orthorhombic MgNb2O6 [Pbcn] by r2SCAN -> shear modulus 76 GPa, Young's modulus 195 GPa
rhombohedral CoTiO3 [R3c] by r2SCAN+U -> shear modulus 77 GPa, Young's modulus 204 GPa
tetragonal Ti3N [P42/mnm] by r2SCAN -> shear modulus 97 GPa, Young's modulus 244 GPa
Fe9Si [I41/a] by r2SCAN -> shear modulus 84 GPa, Young's modulus 218 GPa
hexagonal LiCa2Mn2P3 [P63/mmc] by r2SCAN -> shear modulus 46 GPa, Young's modulus 111 GPa
Ba5Bi2O2 [P4/mmm] by r2SCAN+rVV10 -> shear modulus 17 GPa, Young's modulus 46 GPa
cubic Ti3Si [Pm-3n] by r2SCAN -> shear modulus 66 GPa, Young's modulus 169 GPa
Mg2SiO4 [P-421m] by r2SCAN -> shear modulus 36 GPa, Young's modulus 96 GPa [measured: Mg2SiO4 (olivine, Pnma): shear modulus = 82 GPa (300 K); Mg2SiO4 (orthorhombic, Pnma): Young's modulus = 201 GPa (polycrystal, 293 K)]
monoclinic Fe2Ti2O7 [Cm] by r2SCAN+U -> shear modulus 28 GPa, Young's modulus 75 GPa
monoclinic Mg2VO3 [Cm] by r2SCAN+U -> shear modulus 125 GPa, Young's modulus 301 GPa
tetragonal CeClF [P42/mmc] by r2SCAN+U -> shear modulus 8 GPa, Young's modulus 22 GPa
UOs3B [Pm-3m] by PBEsol -> shear modulus 118 GPa, Young's modulus 313 GPa
orthorhombic La2Sn2Te [Amm2] by r2SCAN -> shear modulus 28 GPa, Young's modulus 71 GPa
monoclinic Fe2MoO6 [P21/c] by r2SCAN+U -> shear modulus 31 GPa, Young's modulus 83 GPa
monoclinic LiCuZnCrO4 [P2/m] by r2SCAN+U -> shear modulus 69 GPa, Young's modulus 180 GPa
LuCuO3 [Pna21] by r2SCAN+U -> shear modulus 71 GPa, Young's modulus 187 GPa